DFT results

At the HSE06@PBE level, the (010) surface of orthorhombic GeSiO$_{4}$ (space group #65) (15.3 Å slab) shows a VBM depth below vacuum of 9.0 eV.